Calculated properties

Formula & Space group & Functional & Result \\
\hline
SiU3 & Cmcm, orthorhombic & GGA-PBE & max. atomic moment 0.94 μB; μ_0M 0.00 T; magnitude of the spin polarization at the Fermi level 0.0 %; energy advantage of parallel spin alignment over the best alternative arrangement -6 meV per magnetic atom \\
CsPbSn & I-4, tetragonal & r2SCAN meta-GGA & computed E_gap 0.53 eV \\
ClSbTe & P6_3mc, hexagonal & r2SCAN+rVV10 & mass density 5.05 g/cm³; formation energy ΔE_cp relative to the most competing phases 4 meV/atom; atomization energy per atom 2.76 eV atom⁻¹ \\
KPSr & F-43m, cubic & r2SCAN meta-GGA & net spin moment 0.00 μB/atom \\